chalcopyrite copper aluminum ditelluride by r2SCAN+rVV10 -> magnetization M 0.0 μ_B/atom
Ti₅₃InC₂₇N₂₇ in P1 by DFT (r2SCAN) -> magnetization M 0.0 μ_B/atom